Computed values

VRh (space group Cmmm, orthorhombic), -3% biaxial strain parallel to (001) by MGGAC -> density of states within about 0.2 eV of the Fermi level 0.527 states/eV per atom, mean Fermi velocity 3.192 10⁵ m/s